Computed values

SrNbNO2 (P4/mmm) was studied in vdW-DF, where its energy relative to the Ima2 structure equals 83.85 meV/atom.